First-principles data

[r²SCAN] SnCd₂PbSe₄ in Pmmm: DOS within ~0.4 eV of EF = 0.145 states/eV per atom